The initial uptake of bis(ethylbenzene)molybdenum after the inhibitor acetic acid (100 Pa; a layer with a one-molecule gap in each cell wherever it stays) on adsorbate-free Mo(110) against non-crystalline Si3N4 with 4.3 NH2 and 4.3 NH per square nanometre (P_prec = 10 Pa) was studied in transition-state theory on r2SCAN+rVV10 (no better than guessing on published processes) (remark: this method missed its lab check on sticking probabilities; first steps on ideal surfaces, not a film's selectivity; one patch of a glass that a learned potential made; the slab has a lower form; this approach missed its lab check on selectivity; uptake on Si3N4 is rough), where its log10 of the uptake rate on Mo(110) over that on Si3N4 (150 °C) equals 18.8.